compound	system	functional	remark	vacuum level at the polarization's positive face minus that at its negative face [eV]
isolated slab with 8 metal-atom layers built from bulk ferroelectric Pca21 HfO₂ in the (101) orientation	polar axis along c, under -1.5% biaxial strain, clean surfaces	r2SCAN+rVV10	not checked against measurements; it may have no barrier to the lower form; only metastable	-2.87